DFT results

reaction Ru(tmm)(CO)* → Ru(tmm)* + CO* on Al-terminated RuAl(100), tmm: trimethylenemethane
functional: optB88-vdW//rev-vdW-DF2
remark: the same calculation in rev-vdW-DF2 missed its lab check
activation barrier from the adsorbed reactant: 1.47 eV

alpha-quartz SiO$_{2}$ [P3$_{2}$21], Mg-for-Si substitution, q = -1, S = 1/2, approximately C1 symmetry
functional: PBEsol on HSE06 geometries
remark: HSE06, which gave the structure, may spread the hole too far
net spin on all the Mg atoms: -0.01 electrons
net spin on all the O atoms: 1.00 electrons
net spin on all the Si atoms: 0.00 electrons

rutile-phase TiO$_{2}$ containing 2 Y in place of Ti and 1 vacant O site per 8 formula units, (110) layer lattice-matched by strain to IrO$_{2}$, lowest in energy of the arrangements tried, Cm space group
functional: r²SCAN+rVV10
remark: not checked against measurements; the rutile cell is partly reconstructed; for one orientation of the dopants
mean bond length of Ti: 1.906 Å
shortest bond of Ti: 1.766 Å
effective coordination number of Ti: 5
largest displacement of Ti from its ideal site: 0.59 Å
mean bond length of Y: 2.266 Å
shortest bond of Y: 2.200 Å

TiN [Fm$\bar{3}$m], freestanding 2.96 nm (100) film, d = 14 ML, current parallel to [011], T = 300 K
functional: r2SCAN meta-GGA
remark: not checked against measurements
ballistic conductance per width (Fermi level shifted by -0.2 eV): 42.8 G₀/nm
ballistic conductance per width (Fermi level shifted by -0.1 eV): 43.8 G₀/nm
ballistic conductance per width (Fermi level shifted by +0.1 eV): 47.4 G₀/nm
ballistic conductance per width (Fermi level shifted by +0.2 eV): 49.2 G₀/nm

alpha-SnO [P4/nmm], interstitial N
functional: r²SCAN+rVV10
Bader charge of the N atom (defect charge -1): -1.58 e

Ru self-diffusion along the coincidence interface of Ru(0001) with two sheets of graphene, coincidence lattice of 13:16 surface meshes, azimuthal rotation 13.9°, graphene strained by -1% and -1%
functional: r²SCAN+rVV10
remark: the same calculation in r2SCAN missed its lab check; an idealized interface; not relaxed in its magnetic state
migration barrier of the Ru vacancy (along [2-1-10]): 1.97 eV
migration barrier of the Ru vacancy (along [01-10]): 1.97 eV

Cu occupying a single Si vacancy 3.1 Å below the δ-Ni$_{2}$Si(100) surface with Ni termination, indexed with b < a < c
functional: r²SCAN+rVV10 on rescaled rev-vdW-DF2 geometries
remark: the same calculation in rev-vdW-DF2 missed its lab check on pure metals
segregation energy (from the like site 3.5 Å deep, negative if this site is favored): 0.21 eV

In-Ga-O in the amorphous phase (In:Ga at. ratio 1:1), In atom (bonded to 5 O and 1 H; to 6 O without the defect; 1.97 Å from the defect) at an O vacancy holding two H (charge 0; as two H on metals; the missing O was bonded to 1 In and 2 Ga; nearest metals Ga at 1.8 Å, In at 2.1 Å, Ga at 2.9 Å, Ga at 3.0 Å and Ga at 3.3 Å)
functional: r2SCAN meta-GGA
remark: not checked against measurements; a learned potential made the glass; includes a lasting rearrangement of the glass; with the core hole its sign may differ
initial-state In 1s binding-energy shift (relative to its element's mean in the defect-free film): 0.20 eV
initial-state In 1s binding-energy shift (relative to the same atom without the defect): 0.29 eV

Si(110) with a chemisorbed hydrogen overlayer, band of the bend of SiH bonded to Ge and two Si (2 modes per cell) at the reacting site after the step H* + H* → H2(g) (at two bonded surface atoms (Si-H and Ge-H)), supercell cross-section 1.3 nm²
functional: DFT (PBEsol)
remark: the product may have lower forms
harmonic wavenumber (intensity-weighted mean): 583 cm-1

missing O atom with 2 H atoms added, near the boundary of amorphous Al$_{2}$O$_{3}$ on amorphous InGaZn$_{4}$O$_{7}$, at a depth of 0.2 Å in amorphous Al$_{2}$O$_{3}$ from interface 1
functional: HSE06 hybrid DFT
remark: one site in one model; a nearby site is lower; a lower state of another sort isn't counted; a lower structure may be missing; the passivant doesn't stay bonded at the defect; not checked against measurements
binding energy (positive if bound) relative to 2 separate atoms of interstitial H 6.9 Å into the amorphous InGaZn4O7 (Fermi level at the VBM of amorphous InGaZn4O7): -2.26 eV
binding energy (positive if bound) relative to 2 separate atoms of interstitial H 6.9 Å into the amorphous InGaZn4O7 (Fermi level at mid-gap of amorphous InGaZn4O7): -2.26 eV

monoclinic ZrO2 [P21/c], vacancy of O next to interstitial H, charge -2, spin 1/2, on the O site with 4 Zr at a mean 2.21 Å, about C1 symmetry, nucleus: Zr with 6 O at 2.08 to 2.27 Å, 3.44 Å from the atom with the most spin
functional: HSE06 hybrid DFT
remark: not checked against measurements
quadrupole coupling eQVzz/h of ⁹¹Zr: -37.4 MHz
field-gradient asymmetry η: 0.39

β-ZrF4(100), ligand transfer F* + TiCl4 → Cl* + TiFCl3, which hands Cl to a top Zr atom (originally bonded to 6 F), 1.54 nm² cell
functional: transition-state theory on HSE06-D3(BJ)//r²SCAN+rVV10
remark: r2SCAN+rVV10 missed its lab check on barriers; a higher saddle may lie on the way; a lower path may exist; the products lie above the transition state; the saddle may be that of another motion
log10 of the rate of crossing the barrier in s⁻¹ (from the gas at 1 Torr, per free site, 250 °C): 4.0
log10 of the rate of crossing the barrier in s⁻¹ (from the gas at 1 Torr, per free site, 350 °C): 3.4
log10 of the rate constant of crossing the barrier in s⁻¹ (from the adsorbed state, 150 °C): 7.9
log10 of the rate constant of crossing the barrier in s⁻¹ (from the adsorbed state, 250 °C): 8.9
log10 of the rate constant of crossing the barrier in s⁻¹ (from the adsorbed state, 350 °C): 9.5

underdense amorphous InGaZnO$_{4}$ of density 5.24 g/cm³, Ga atom (bonded to 4 O; 1.80 Å from the defect) at an O vacancy (charge 0; the missing O was bonded to 2 Ga and 1 Zn; nearest metals Ga at 1.7 Å, Ga at 1.8 Å, Zn at 1.9 Å, Zn at 2.9 Å and Zn at 3.6 Å)
functional: LAK on r²SCAN geometries
remark: such values missed their lab check; a learned potential made the glass
quadrupole coupling C_Q of ⁷¹Ga: -18.5 MHz

the gas-phase dissociation SeH(SiH3)⁺ → SeH + SiH3⁺
functional: ωB97M-V//ωB97X-D3(BJ)
remark: not checked against measurements
dissociation energy at 0 K: 2.07 eV

gas-phase reaction Co(CO)2(NO)(CNMe) → Co(CO)(NO)(CNMe) + CO, CNMe: methyl isocyanide
functional: a collision-limit estimate on PBE0-D3(BJ)
remark: not checked against measurements; the functionals disagree widely
log10 of an upper bound on the high-pressure rate constant in s⁻¹ (200 °C): 3.1
log10 of an upper bound on the high-pressure rate constant in s⁻¹ (300 °C): 5.8
log10 of an upper bound on the high-pressure rate constant in s⁻¹ (400 °C): 7.7

Gd in place of Hf at the 180° domain wall on (110) in polar orthorhombic (Pca21) Hf0.5Zr0.5O2, with the tetragonal pattern reversed and the polar layers in register, cations ordered in planes that alternate along c, charge -1, defect at (0.5, 0.5, 0) of the non-polar parent's cell, one defect per 74 Å² of wall
functional: LDA on r²SCAN+rVV10 geometries
remark: not checked against measurements; uncorrected for its images' field, which can attract the wall
binding energy to the wall (positive if they attract): 0.162 eV
size of its energy difference between the two domains: 0.000 eV